Q: What does HSE06 + spin-orbit coupling give for the InAsP (P content 81.25%)/InAlAs (In content 37.5%) heterojunction on a (001) InP substrate?
A: The electron barrier from the first layer into the second is 0.495 eV, the hole barrier from the first layer into the second is -0.0509 eV, the theoretical first layer's gap is 1.17 eV and the theoretical second layer's gap is 1.61 eV.

Task: estimate the r2SCAN+rVV10 result for Pm-3m TaIr3(110) on F-43m ZnS(110).
Answer: shortest distance across 2.25 Å and interface dipole -0.141 eV